[r2SCAN+rVV10] polar orthorhombic HfO2 (space group 29) with a cation-site Si fraction of 6.25%, clamped to the polar phase's (001) plane at -3% biaxial strain, in its own lowest orientation, one quasi-random Hf30Si2O64 cell: mean Bader charge on Si atoms = 3.30 e, mean Bader charge on Hf atoms = 2.73 e, mean Bader charge on O atoms = -1.38 e
[r2SCAN+rVV10] antipolar orthorhombic (Pbca) ZrO2 with Si on 6.25% of the cation sites, clamped to the polar phase's (111) plane at -1% biaxial strain, in its own lowest orientation, one quasi-random Zr30Si2O64 cell: mean Bader charge on Si atoms = 3.27 e, mean Bader charge on Zr atoms = 2.69 e, mean Bader charge on O atoms = -1.36 e